1. single Bi atom adsorbed at an A-type, square-microfaceted step of Os(0001): transition-state theory on PBEsol with r²SCAN+rVV10's prefactor (remark: the same calculation in r2SCAN+rVV10 missed its lab check on barriers; only a scale, as the barrier is under 3 kT) adatom jump rate per path on the terrace at 400 °C 7.7e+10 s⁻¹